Calculated properties

Calculations on yttrium nickel silicide (YNiSi2) in Cmcm with r2SCAN yield an E_form of -0.87 eV atom⁻¹.
Calculations on cesium molybdenum telluride (Cs3Mo15Te17) in P6_3/m with r2SCAN+rVV10 yield an E_form of -0.49 eV atom⁻¹.
Calculations on Ni2Ga3 intermetallic in P-3m1 with r2SCAN+rVV10 yield an E_form of -0.43 eV atom⁻¹.
Calculations on BaSr3O4 in Pm-3m with r2SCAN yield an E_form of -2.88 eV atom⁻¹.
Calculations on scandium rhodium oxide (Sc3RhO6) in R-3 with r2SCAN yield an E_form of -3.12 eV atom⁻¹.
Calculations on niobium vanadium germanide (Nb3V2Ge3) in P6_3/mcm with r2SCAN yield an E_form of -0.50 eV atom⁻¹.
Calculations on Y2Os in I4/mcm with r2SCAN yield an E_form of -0.20 eV atom⁻¹.
Calculations on NaCa3RuO6 in R-3c with r2SCAN yield an E_form of -2.46 eV atom⁻¹.
With vdW-DF-cx, we obtain for SnSb2Te4 in R-3m an E_form of -0.16 eV atom⁻¹. In experiments on it, the formation enthalpy is -143.6 kJ/mol (298 K, EMF measurements).
With r2SCAN, we obtain for Sc5Sn4 in Pnma an E_form of -0.73 eV atom⁻¹.
With r2SCAN+rVV10, we obtain for Ta2V3Ru intermetallic in P6_3/mmc an E_form of -0.29 eV atom⁻¹.
Calculations on Mg5Zn6 intermetallic in P3m1 with r2SCAN yield an E_form of -0.10 eV atom⁻¹.
Calculations on Ag2PbP2O7 in P-1 with HSE06 yield an E_form of -1.67 eV atom⁻¹.
Calculations on Ta8Sn intermetallic in R-3 with r2SCAN yield an E_form of -0.01 eV atom⁻¹.
Calculations on B3 ZnO (spin-restricted) with r2SCAN yield an E_form of -1.63 eV atom⁻¹. In experiments on ZnO (zincite, P63mc), the formation enthalpy is -348.28 kJ/mol (298 K).
Calculations on FeSn23Ge8Te32 in Cm with r2SCAN+rVV10 yield an E_form of -0.19 eV atom⁻¹.
Calculations on pseudowollastonite-type SrSiO3 with r2SCAN0 yield an E_form of -3.32 eV atom⁻¹. In the lab, it shows a formation enthalpy of -371.2 kcal/mol (single crystal, 298 K).
Calculations on MgZnSeS in P3m1 with r2SCANh yield an E_form of -1.28 eV atom⁻¹.
Calculations on magnesium tin selenide (Mg2SnSe4) in Pnma with r2SCANh yield an E_form of -1.05 eV atom⁻¹.
Calculations on Nb2NiAs in P21/m with r2SCAN yield an E_form of -0.54 eV atom⁻¹.
With r2SCAN+rVV10, we obtain for orthorhombic KMgCl3 an E_form of -2.29 eV atom⁻¹.
With r2SCAN, we obtain for copper mercury gallium sulfide (CuHg2GaS4) in I-4 an E_form of -0.46 eV atom⁻¹.
With r2SCAN+rVV10, we obtain for barium lanthanum indium selenide (Ba2LaInSe5) in Cmc2_1 an E_form of -1.95 eV atom⁻¹.
Calculations on ZrGeTe in P4/nmm with PBEsol yield an E_form of -0.88 eV atom⁻¹.
Calculations on LaSnSbO6 in P312 with r2SCAN yield an E_form of -2.35 eV atom⁻¹.
Calculations on ZrGeO3 in R-3 with r2SCAN+U+rVV10 yield an E_form of -2.61 eV atom⁻¹.
With r2SCAN, we obtain for Ca3Pd4Si4N3 in I4/mmm an E_form of -1.00 eV atom⁻¹.
Calculations on palladium selenide (Pd5Se) in C2/m with r2SCAN yield an E_form of -0.10 eV atom⁻¹.
With r2SCAN+U, we obtain for CrTiO3(OH) in Pmc2_1 an E_form of -2.50 eV atom⁻¹.
Calculations on InSiSe3 in P-31m with r2SCAN+rVV10 yield an E_form of -0.62 eV atom⁻¹.
Calculations on sodium gallium phosphide (NaGaP) in C2/m with r2SCAN+rVV10 yield an E_form of -0.44 eV atom⁻¹.
With r2SCAN, we obtain for Hf6FeAl2 intermetallic in P-62m an E_form of -0.26 eV atom⁻¹.